Simulation summary

crystal & space group & theory & formation energy from the elements [eV/atom] \\
\hline
Cu$_{3}$Ir & Pm-3m, no. 221 & PBEsol & 0.13 \\